Q: What does r²SCAN+rVV10 give for RbTlO2 (R-3m)?
A: The shear modulus G is 32 GPa and the tensile modulus is 86 GPa.

Q: What does r2SCAN give for cubic HgPbCs₂F₆ (No. 225)?
A: The shear modulus G is 4 GPa and the tensile modulus is 12 GPa.

Task: estimate the PBE result for Be2SiO4 (I-42d).
Answer: shear modulus G 117 GPa and tensile modulus 291 GPa
In experiments on Be2SiO4 (phenacite, R-3), the shear modulus is 98.9 GPa (single crystal, 298 K, isotropic average).

Q: What does r²SCAN+rVV10 give for rhombohedral Au₃NaRb₂As₂ (No. 166)?
A: The shear modulus G is 11.7 GPa and the tensile modulus is 31.1 GPa.

Task: estimate the PBE result for HoRuB2 (Pnma).
Answer: shear modulus G 111.4 GPa and tensile modulus 279 GPa

Task: estimate the r²SCAN+rVV10 result for orthorhombic HgTl₄Te₃ (No. 72).
Answer: shear modulus G 11 GPa and tensile modulus 28 GPa

Task: estimate the r²SCAN+rVV10 result for rhombohedral Au₃BaKSb₂ (No. 166).
Answer: shear modulus G 13 GPa and tensile modulus 35 GPa

Task: estimate the r²SCAN+rVV10 result for triclinic TiSi₂O₆ (No. 2).
Answer: shear modulus G 35.5 GPa and tensile modulus 89.3 GPa

Q: What does r2SCAN give for NaSc(CO3)2 (R-3)?
A: The shear modulus G is 35 GPa and the tensile modulus is 88 GPa.

Task: estimate the r2SCAN result for tetragonal In₈NiZr₂ (No. 123) (nonmagnetic calculation).
Answer: shear modulus G 26 GPa and tensile modulus 72 GPa

Q: What does r²SCAN+rVV10 give for scheelite-type potassium tetraoxotechnetate(VII) (No. 88)?
A: The shear modulus G is 15 GPa and the tensile modulus is 38 GPa.

Q: What does r2SCAN give for hexagonal lithium zinc antimonide?
A: The shear modulus G is 32 GPa and the tensile modulus is 78 GPa.

Task: estimate the PBE result for DyCo2B2 (I4/mmm).
Answer: shear modulus G 109 GPa and tensile modulus 261 GPa

Task: estimate the r²SCAN+U result for orthorhombic chromium(III) oxyhydroxide (No. 62).
Answer: shear modulus G 94 GPa and tensile modulus 234 GPa

Q: What does PBE give for rhombohedral Be₇Cu₃B₂ (No. 160)?
A: The shear modulus G is 113 GPa and the tensile modulus is 273 GPa.

Q: What does PBE give for Lu2Hf2BS3 (P63/mmc)?
A: The shear modulus G is 77 GPa and the tensile modulus is 190 GPa.

Q: What does r²SCAN+rVV10 give for rhombohedral ordered Mg₀.₂₅Hg₀.₇₅Se (No. 160)?
A: The shear modulus G is 13.4 GPa and the tensile modulus is 37 GPa.

Task: estimate the r2SCAN result for orthorhombic AlLuB₄ (No. 65).
Answer: shear modulus G 161.8 GPa and tensile modulus 377 GPa

Q: What does r2SCAN give for CeGdRu6C2 (Fm-3m)?
A: The shear modulus G is 123 GPa and the tensile modulus is 313 GPa.

Q: What does r2SCAN give for spinel MgLu₂Se₄?
A: The shear modulus G is 23 GPa and the tensile modulus is 61 GPa.

Task: estimate the r²SCAN+U result for orthorhombic uranous-uranic oxide (No. 65).
Answer: shear modulus G 65 GPa and tensile modulus 174 GPa
Experimentally, U3O8 (Amm2) has a Young's modulus of 172.2 GPa (293 K).

Q: What does r²SCAN+rVV10 give for monoclinic Ta₂In₂SrO₇ (No. 12)?
A: The shear modulus G is 55.4 GPa and the tensile modulus is 137 GPa.

Task: estimate the r2SCAN result for cubic SnPtMgLi (No. 216).
Answer: shear modulus G 45 GPa and tensile modulus 117 GPa

Task: estimate the r2SCAN result for orthorhombic W₃NbB₂ (No. 42).
Answer: shear modulus G 181.2 GPa and tensile modulus 456 GPa